| crystal | space group | system | method | formation energy [eV] |
|---|---|---|---|---|
| NbTi3O8 | Pmm2 | neutral Nb-on-Ti antisite (site 1 of 3), 24-atom cell, from the pure elements | DFT (PBEsol) | 2.18 |